Crystal & Case & Functional & Remark & Largest C-N bond length inside the adsorbate [Å] & Maximum C-C bond length within the adsorbate [Å] & d_C–O of the adsorbed species [Å] \\
\hline
Cu(CH3N(CH2)CH2CH(CH3)O)(dmap) adsorbed on Al/Cu-terminated θ-CuAl2(101) & dmap: 1-dimethylamino-2-propoxide & rev-vdW-DF2 & the surface itself rearranges; some starts fell apart, so it may be short-lived & 1.50 & 1.54 & 1.43 \\